{"compound": "dissociation of SiH2Br* into SiH2* and Br* on the Si-terminated TiSi(210) surface (lattice parameters b < c < a)", "method": "harmonic transition-state theory on RPBE//rev-vdW-DF2", "log10 of the forward rate constant in s⁻¹ at 200 °C": 12.0, "log10 of the forward rate constant in s⁻¹ at 300 °C": 12.1, "log10 of the forward rate constant in s⁻¹ at 400 °C": 12.2, "log10 of the reverse reaction rate per site in s⁻¹ at unit coverages and 300 °C": 10.6}